Calculated properties

According to DFT-PBEsol, scandium tantalate [No. 36] (remark: doubtful) has a hole effective mass mh* harmonically averaged over directions of 1.436 m₀.